Simulation summary

HSE06 with spin-orbit coupling where it matters, averaged at 300 K, over all directions run on TlSe-type TlInS2 in I4/mcm, #140 finished: mean hole mass in HSE06 = 0.63 mₑ
HSE06 with spin-orbit coupling where it matters, averaged at 300 K, over all directions run on MgZnAl2GeTe3 in P21, #4, carriers: holes finished: mean hole mass in HSE06 = 0.45 mₑ
HSE06 with spin-orbit coupling where it matters, averaged at 300 K, over all directions run on CaDy2Se4 in P2/m, #10 (remark: without spin-orbit coupling) finished: mean hole mass in HSE06 = 0.85 mₑ
HSE06 with spin-orbit coupling where it matters, averaged at 300 K, over all directions run on Ag2MgSn2Cl8 in C2, #5 finished: mean hole mass in HSE06 = 4.47 mₑ
HSE06 with spin-orbit coupling where it matters, averaged at 300 K, over all directions run on InAlP2 in Pmc21, #26 finished: mean hole mass in HSE06 = 0.57 mₑ
HSE06 with spin-orbit coupling where it matters, averaged at 300 K, over all directions run on MgZnBe2Te4 in P21, #4 finished: mean hole mass in HSE06 = 0.54 mₑ
HSE06 with spin-orbit coupling where it matters, averaged at 300 K run on CdBeTe2 in Pca21, #29 finished: mean hole mass in HSE06 = 0.54 mₑ
HSE06 with spin-orbit coupling where it matters, averaged at 300 K, over all directions run on LaAlN2 in P4/nmm, #129 finished: mean hole mass in HSE06 = 0.72 mₑ
HSE06 with spin-orbit coupling where it matters, averaged at 300 K run on AlSi3C3N in Pmn21, #31, carriers: holes finished: mean hole mass in HSE06 = 0.69 mₑ
HSE06 with spin-orbit coupling where it matters, averaged at 300 K, over all directions run on AgBeAlTe3 in C2221, carriers: holes finished: mean hole mass in HSE06 = 0.47 mₑ
HSE06 with spin-orbit coupling where it matters, averaged at 300 K, over all directions run on Cu3Ga3Si5P8S4 in C2, #5 finished: mean hole mass in HSE06 = 0.49 mₑ
HSE06 with spin-orbit coupling where it matters, averaged at 300 K, over all directions run on ZnBe3Se4 in Cm, #8 finished: mean hole mass in HSE06 = 0.50 mₑ